Calculated properties

At the DFT-r2SCAN level, Zr4C3O (space group Pm-3m) shows an average volume per atom of 12.8 Å³/atom.
According to DFT-r2SCAN, TiRuRhSn (space group F-43m) has an average volume per atom of 15.5 Å³/atom.
According to SevenNet-l3i5+D3(BJ) (machine-learned potential), Zn6S3Se2Te (space group P3m1) (under biaxial strain of -0.75% in the (0001) plane) has a frequency of the lowest Γ-point optical mode (negative values denote imaginary frequencies) of 22.45 cm^-1.
According to DFT-r2SCAN, In3Se2SF3 (space group R32) has an average volume per atom of 18.5 Å³/atom.
At the DFT-r2SCAN level, KRbMgZn2Se4 (space group Cm) (remark: doubtful) shows a mh* (harmonic average over directions) of 1.125 m0.
At the DFT-PBEsol level, MgZrRuAu (space group P4mm) shows an electrical resistivity at 300 K of 25.4 μΩ-cm.
According to DFT-PBEsol, Cd5S2Se3 (space group R3m) has a frequency of the lowest Γ-point optical mode (negative values denote imaginary frequencies) of 24.81 cm^-1, a directionally averaged lattice thermal conductivity κL at 300 K of 6.342 W/m-K, a κL perpendicular to c at 300 K of 6.461 W/m-K and a κl,avg (300 K, no isotope scattering) of 6.485 W/m-K.
At the HISS+SOC level, Ta3TiMo2 (space group P4/mmm) shows an average volume per atom of 16.9 Å³/atom.
According to DFT-PBEsol, InGa3BAs5 (space group Cm) has an E_form of -0.14 eV atom⁻¹.
At the DFT-HSE06 level, Rb2YScS4 (space group P-3m1) shows a computed minimum direct band gap of 3.689 eV.
According to DFT (LDA), ordered ZnSe0.5Te0.5 (space group P3m1) (pressure: 1 GPa) has a computed energy band gap of 0.32 eV. Measurements on ZnSe0.5Te0.5 (alloy, F-43m) at ambient pressure find a band gap of 2.12 eV.
At the DFT-PBEsol level, RbK2F3 (space group Immm) shows a G_Hill of 8.92 GPa, a Young's modulus (Voigt–Reuss–Hill average) of 23.89 GPa, a VRH Poisson's ratio of 0.340, a longitudinal acoustic velocity (polycrystalline average) of 3.540 km s⁻¹ and a shear sound speed (polycrystalline) of 1.745 km s⁻¹.